First-principles data

Within HSE06 ΔSCF on r2SCAN+rVV10 geometries, a surface N atom (bonded to 3 Al, and to Si of the adsorbate; 0.2 Å above the adsorbate-free surface's top heavy atom) beside reacted SiMe3(NMe2) (split into C4H12NSi (on Al and N) and CH3 (on Al)) on bare AlN(10-10) (coverage 1.08 per nm²) (remark: its lab check passed, but had no case like this; other products may be lower) is found to have a binding energy Eb of the nitrogen 1s level with respect to the vacuum level of the surface without adsorbates (calibrated to one measured line) of 402.11 eV and a N 1s chemical shift referenced to the substrate's own N 1s line of 0.99 eV.
the aqueous conversion of [BiCl3(H2O)3] (octahedral, singlet) to [BiCl3(H2O)] (seesaw, singlet) (any H2O consumed or released counted as liquid water) was studied in r2SCAN-D4/SMD//B3LYP-D4 with no outer waters (remark: not checked against measurements), where its standard Gibbs energy difference (products − reactants) at 25 °C equals -5.4 kJ mol⁻¹.
NMe3 adsorbed on Si(100)-(2×1), with one OH and one H on each dimer, and every OH on the same side of the row (adsorbed as the whole molecule, 0.85 per square nanometre) was studied in r2SCAN+rVV10, where its length of the shortest O-H···N H-bond, measured from the surface H atom to the acceptor equals 1.56 Å and its largest change in C–N bond distance upon adsorption equals 0.013 Å.
An H atom (neighbours Ga at 1.62 Å (which has 3 O), In at 2.31 Å (5 O); nearest O at 2.78 and 2.79 Å) at an O vacancy holding one H (charge -1; as H on metal; the missing O was bonded to 2 In and 1 Ga; nearest metals Ga at 1.8 Å, In at 2.2 Å, In at 2.5 Å, Ga at 3.2 Å and In at 3.5 Å) in InGaZnO₄ in a low-density amorphous state at 5.24 g/cm³ was studied in LAK on r2SCAN geometries (remark: such values missed their lab check, which had only other elements; a learned potential made the glass; metals trap two of the electrons, and in HSE06 such forms are almost never as stable as charge +1; includes a lasting rearrangement of the glass), where its ²H quadrupole coupling constant C_Q equals 0.068 MHz and its electric field gradient asymmetry parameter equals 0.05.
ruthenium interstitial in amorphous SiOCN with 11% hydrogen (defect charge +1, energetically preferred site of each cell, arithmetic mean over cells) was studied in DFT-r2SCAN (remark: this method missed its lab check; the glass is a bond-switching model), where its nearest-neighbour distance from Ru equals 2.07 Å.
Within a collision-limit estimate on ωB97M-V//PBE0-D3(BJ) with Lindemann falloff, the gas-phase reaction Al(CH3)2Cl → Al(CH3)2 + Cl (remark: not checked against measurements) is found to have an upper-limit log10 k (k in s⁻¹) at 300 °C with 100 Pa of N₂ as bath gas of -31.4.
the Cl_Ti substitutional defect at the (131) twin boundary in C54-type TiSi₂ (occupying the Ti site 0.7 Å away from the GB plane, solute areal density 1/(0.73 nm²), shortest axis a, longest axis c) was studied in DFT-r2SCAN (remark: not checked against measurements; the solute relaxes over 1 Å off that site), where its impurity segregation energy with respect to a substitutional lattice site in bulk TiSi₂ (negative if bound) equals -1.24 eV.
Within HSE06-D3//r2SCAN+rVV10, H₂O₂* on m-HfO₂(001) fluorinated with 7.6 bridging F per nm² (adsorbed as the whole molecule, 0.95 per square nanometre) (remark: not checked against measurements; one of several forms of this termination; the surface is metastable, as it has a lower form) is found to have an adsorption energy E_ads (negative = exothermic) of -1.29 eV.
The reaction Ta(NtBu)(NMe2)3 → Ta(NtBu)(NMe2)2* + NMe2* (Ta(NtBu)(NMe2)3 = (tert-butylimido)tris(dimethylamido)tantalum) at a full inhibitor layer of (dimethylamino)trimethylsilane (bound by SiMe3(NMe2) → SiC5H14N* + ½ H2; 2.0 per nm²), less one molecule per cell, on pristine W(110) (1.48 nm² supercell, gas pressure 10 Pa) was studied in transition-state theory on r2SCAN+rVV10 (remark: not checked against measurements; the product can fall back, so it assumes a further step that takes 1 s; with estimated vibrations), where its log₁₀ of the net reaction rate per surface site (s⁻¹) at 150 °C, side reactions ignored equals 0.3, its log₁₀ of the net reaction rate per surface site (s⁻¹) at 250 °C, side reactions ignored equals 0.4 and its log₁₀ of the net reaction rate per surface site (s⁻¹) at 350 °C, side reactions ignored equals -0.8.
Within DFT-PBEsol, the band of the wag of SiH2 bonded to I and O (mixed with the bend of OH bonded to Si; one mode per cell) at the reacting site before the step O-SiH2I* + H2O → O-SiH2(OH)* + HI (earlier: SiH2I2 binds at O-H and loses I as HI) on OH-terminated α-cristobalite SiO₂(101) with 4.9 single Si-OH groups per nm² (slab model with a cell area of 1.6 nm²) (remark: such values missed their lab check in r2SCAN+rVV10) is found to have a harmonic normal-mode frequency of 826 1/cm.
Mo lattice sites left vacant at random in Mo₂N (No. 141) (3.1 defects per 100 lattice sites, i.e. 5% of the Mo sublattice) was studied in LDA on PBEsol geometries (remark: the perfect host distorts too; even the perfect host changes shape in PBEsol, so it may not keep this structure), where its N(EF) equals 0.54 states/(eV atom).
Within HSE06 on r2SCAN+rVV10 geometries, a vacuum-separated Hf₀.₅Zr₀.₅O₂ (011) slab containing 5 cation planes and constructed from the nonpolar orthorhombic structure (space group Pbcn) (indices in the a, b, c = 4.9, 5.7, 5.2 Å setting, Hf/Zr alternating plane by plane, adsorbate-free) (remark: not checked against measurements; it may have no barrier to the lower form; only metastable) is found to have a surface energy σ (mean of both faces) of 1.67 J/m2, a ΔE vs. bulk monoclinic (P21/c) of 880.5 meV per cation and an absolute difference in E_vac between the top and bottom surfaces of 0.30 eV.
Within ωB97M-V//ωB97X-D3(BJ), the process e⁻ + NiCl₂(OH₂) → NiCl(OH₂)⁻ + Cl (DEA, gas phase, product anion as loosely associated fragments) (remark: not checked against measurements; a ground state's spin is unsure) is found to have a thermodynamic threshold energy at 0 K of 2.75 eV.
Within PBEsol ΔSCF on r2SCAN+rVV10 geometries, a surface Al atom (bonded to 6 Ru and 4 Al, and to Cl of the adsorbate; 0.1 Å below the adsorbate-free surface's top heavy atom; one of 2 alike) beside reacted InCl3 (split into ClIn (on Ru) and 2 × Cl (on Al and Ru)) on pristine RuAl(110) (surface coverage 1.00 nm⁻²) (remark: its lab check passed, but had no case like this; other products may be lower) is found to have an Al 2p3/2 chemical shift referenced to the substrate's own Al 2p3/2 line of 0.64 eV.
SiHCH₃ adsorbed on Si-terminated MnP-type RhSi(011) (axes b < a < c) was studied in rev-vdW-DF2 (remark: this method missed its lab check), where its formation energy (gas-phase references: CH₄, SiH₄, H₂) equals -0.84 eV.
Within HSE06 on r2SCAN geometries, an O atom (bonded to 4 Zn at 1.92 to 2.12 Å) (the higher in coupling of 2 such) in amorphous In-Zn oxide (In:Zn = 1:5) (defect-free, quenched sample 1) (remark: such values missed their lab check; a learned potential made the glass) is found to have a ¹⁷O NMR quadrupolar coupling parameter C_Q of 3.13 MHz.
Cd substituting for Ru at the I1 intrinsic stacking fault on (0001) in Ru (No. 194) was studied in DFT-r2SCAN (remark: not checked against measurements; the reference site may not be converged), where its E_seg at the site nearest the fault plane, negative for binding equals -0.540 eV.
Within harmonic transition-state theory on rev-vdW-DF2, the reaction SiCl3CH2CHCH2* → SiCl2CH2CHCH2* + Cl* on Co/Si-terminated CoSi(100) (remark: this method missed its lab check on barriers; an adsorbed state has a lower form, perhaps behind a barrier; DFT didn't follow the whole path) is found to have a log10 k_fwd (s⁻¹) at 200 °C of 9.6, a log10 k_fwd (s⁻¹) at 300 °C of 10.0 and a log10 k_fwd (s⁻¹) at 400 °C of 10.3.
The reaction SiH3CH3(g) → SiH2CH3* + H* (dissociative adsorption; SiH2CH3 goes to the Sn atom and H to the Ge atom) at neighbouring atoms of two dimers in one row (bare Ge and bare Sn) on bare germanium (001) wafer surface, 2×1 reconstructed (2.56 nm² simulation cell) was studied in transition-state theory on HSE06-D3(BJ)//r2SCAN+rVV10 (remark: r2SCAN+rVV10 missed its lab check on barriers), where its log10 of the gas-surface reaction rate in s⁻¹ per free site at a reactant gas pressure of 1 Torr and 300 °C equals -0.7, its log10 of the gas-surface reaction rate in s⁻¹ per free site at a reactant gas pressure of 1 Torr and 400 °C equals -0.3, its log10 of the gas-surface reaction rate in s⁻¹ per free site at a reactant gas pressure of 1 Torr and 500 °C equals 0.1, its log10 k_ads→TS (k in s⁻¹) at 300 °C equals 4.8, its log10 k_ads→TS (k in s⁻¹) at 400 °C equals 6.0 and its log10 k_ads→TS (k in s⁻¹) at 500 °C equals 6.8.
the gas-phase dissociative ionization e⁻ + RuH2F → RuH2⁺ (rearranged) + F + 2 e⁻ was studied in B2GP-PLYP-D3(BJ)//ωB97X-D3(BJ) (remark: not checked against measurements; a species has a lower, rearranged form), where its thermodynamic threshold energy at 0 K equals 11.45 eV.
The reaction Al* + F* + HI(g) → AlI* + HF(g) at a top Al atom (originally bonded to 3 F and 3 O) on fluorinated α-Al2O3(0001), with 10.2 F per nm² (in a rebuilt form of the surface, 1.37 nm² cell) was studied in ωB97M-V//r2SCAN+rVV10 (remark: not checked against measurements; the starting site has a lower form; the surface has many rebuilt forms, and lower ones may exist), where its energy of reaction for ligand uptake equals 0.20 eV.
Within r2SCAN (VASP), N on As's site at the intrinsic stacking fault on (111) in InAs (F-43m) (charge 0) (remark: not checked against measurements) is found to have an E_seg at the site nearest the fault plane, negative for binding of 0.003 eV, an E_seg at the most stable site near the fault, negative for binding of -0.001 eV and a change in the fault energy per 1% of sites (of the As sites, estimated for a dilute random solution) of -0.6 mJ/m².
the aqueous oxidation of the Si-Si bond of SiH2(OH)-Si(SiH3)(GeH3)2 (a cluster model of SiGe) by HO2⁻ (microsolvated by 3 additional H2O, c(etchant) = 1 mol/L, oxidation in multiple steps) was studied in ωB97M-V/C-PCM//B3LYP-D4 (remark: this method missed its lab check), where its G(reactant complex) − G(separated reactants) at 25 °C equals -8.7 kJ mol⁻¹, its activation free energy from the separated reactants to the first transition state (Si–O bond formation) at 25 °C equals 16.4 kJ mol⁻¹, its Gibbs free energy of the intermediate (adduct) relative to the separated reactants at 25 °C equals -7.9 kJ mol⁻¹, its ΔG‡ of TS2 for Si–O formation with Si–Si cleavage, O–O cleavage and H transfer at 25 °C, measured from the separated reactants equals 10.5 kJ mol⁻¹ and its ΔG(separated reactants → product complex) at 25 °C equals -516.9 kJ mol⁻¹.
Within rev-vdW-DF2, HCO on Mo(110) with 10.7 preadsorbed F atoms per nm² (periodic surface cell of 1.12 square nanometres) (remark: this method missed its lab check on clean surfaces; the layer rearranges into a higher form than its reference, and a lower one may exist; the layer has a lower arrangement that the search missed) is found to have a formation energy (gas-phase references: CH₄, H₂O, H₂) of 0.36 eV and an adsorption energy relative to that on the clean surface (positive = destabilized) of 0.17 eV.
the product complex of the gas-phase ligand exchange Al(CH3)2Cl + BH3 → AlH(CH3)Cl + BH2CH3 (singlet) was studied in ωB97X-D3(BJ), where its boron–carbon distance for the bond that the reaction forms equals 1.59 Å and its Mayer bond order for the boron–carbon bond established in the course of the reaction equals 1.20.
solid Co(C6H10)(C5H5) (C6H10 has SMILES C=C(C)C(=C)C) (molecular crystal, space group P21/c, 4 formula units per primitive cell) was studied in PBE0-D4//rev-vdW-DF2 (remark: the same calculation in rev-vdW-DF2 missed its lab check on differences between like compounds), where its static-lattice sublimation energy equals 78.8 kJ mol⁻¹, its ΔH_subl at T = 298 K equals 72.7 kJ mol⁻¹ and its D4 dispersion contribution to the static sublimation energy equals 82.6 kJ mol⁻¹.
the surface reaction IrF₂(ads) + H(ads) → IrF(ads) + HF(ads) on Ir(211) was studied in RPBE//rev-vdW-DF2 (remark: this method puts whole depositions too far uphill), where its reaction energy with each species adsorbed separately equals -0.16 eV.
Be on B's site next to C on N's site in BN (F-43m) (charge 0, C3v symmetry) was studied in DFT-r2SCAN, where its mean C–B distance (defect C to 3 B neighbours) equals 1.546 Å, its mean Be–N distance (defect Be to 3 N neighbours) equals 1.585 Å and its total spin magnetic moment equals 0 μB.
the reaction Ti(N(CH3)2)2* + H* → Ti(N(CH3)2)* + HN(CH3)2* on N/Ti-terminated TiN(100) was studied in harmonic transition-state theory on optB88-vdW//rev-vdW-DF2 (remark: the same calculation in rev-vdW-DF2 missed its lab check on barriers; the saddle is only one stage's, and another may be higher; DFT didn't follow the whole path), where its log10 k_fwd (s⁻¹ per site, unit coverages) at 200 °C equals -6.5, its log10 k_fwd (s⁻¹ per site, unit coverages) at 300 °C equals -3.0, its log10 k_fwd (s⁻¹ per site, unit coverages) at 400 °C equals -0.5 and its log10(k_rev/s⁻¹) at 300 °C, per site at unit coverages equals 8.4.
gaseous BH3(py) (name: trihydrido(pyridine)boron) was studied in r2SCAN-D4//ωB97X-D3(BJ) (remark: not checked against measurements), where its vertical ionization energy equals 9.32 eV, its adiabatic ionisation potential (AIP) equals 8.23 eV, its electron affinity at the fixed neutral geometry equals 0.26 eV, its adiabatic electron affinity equals 0.61 eV and its negative-ion vertical detachment energy equals 0.65 eV.
Within PW6B95-D3(BJ)//ωB97X-D3(BJ), the reactant complex (RC) for Si(OCH₃)₃(CH₂CH₂CH₃) + Si(O)(OSiH₃)₃ → Si(OCH₃)₃(CH₂CHCH₃) + Si(OH)(OSiH₃)₃ in the gas phase (doublet; second reactant: a molecular model of a non-bridging oxygen, which is an Si-O radical; surface modeled: silica) (remark: not checked against measurements) is found to have an enthalpy relative to the separated reactants at 298 K of -48.4 kJ mol⁻¹.
Within r2SCAN+rVV10, Gd-doped zinc-blende Ga₀.₇₅Sc₀.₂₅N (4.17% of cations replaced) (fully relaxed, single Ga₃₄Sc₁₂Gd₂N₄₈ SQS) (remark: not checked against measurements) is found to have a cell parameter a of 4.617 Å.